Q: What does r²SCAN give for trigonal GeSi₂O₆ (P3₂, No. 145)?
A: The static permittivity is 5.0.

Q: What does HSE give for hexagonal aluminum niobium oxide AlNb₃O₆ (P6₃22, No. 182)?
A: The static permittivity is 13.1.

Task: estimate the r²SCAN result for monoclinic barium hafnium titanium oxide Ba₆Hf₅TiO₁₈ (C2/m, No. 12).
Answer: static permittivity 61.4

Q: What does r²SCAN give for ZnSiO3 (Pbca)?
A: The static permittivity is 8.3.

Task: estimate the r2SCAN, with HSE06's ε∞ result for Na2Gd3VW4O20 (I-4).
Answer: static permittivity 14.8

Task: estimate the r²SCAN result for Ba2MoO5 (P212121).
Answer: static permittivity 23.7

Q: What does r2SCANh give for tetragonal neodymium niobium oxide NdNbO₄ (I4₁/amd, No. 141)?
A: The static permittivity is 10.4.
Measurements on NdNbO4 (C2/c) find a static permittivity of 19.6 (ceramic, microwave frequency).

Task: estimate the r²SCAN result for BaZn2O3 (Immm).
Answer: static permittivity 24.4